{"compound": "yellow mercuric iodide", "space_group": "Cmc21", "method": "HSE06+D3", "remark": "without LO-TO splitting", "maximum zone-center phonon frequency (no LO-TO splitting) [cm-1]": 209, "lab value": "HgI2 (red, P42/nmc): highest zone-centre phonon 144 cm⁻¹ (single crystal, B1g mode; some weaker modes not observed, Raman)"}
{"compound": "rhombohedral NiPtCl6 (nickel platinum chloride)", "space_group": "R-3", "method": "PBEsol", "largest on-site spin moment [Bohr magnetons]": 1.302}
{"compound": "Pd5Sn", "space_group": "C2/m", "method": "PET-MAD-S 1.6 (machine-learned potential)", "ΔE_f [eV/atom]": -0.4}
{"compound": "hexagonal Ba2PdAuP2 (barium palladium gold phosphide)", "space_group": "P-6m2", "system": "at 4 GPa", "method": "HSE06", "volume per atom [Å3/atom]": 24}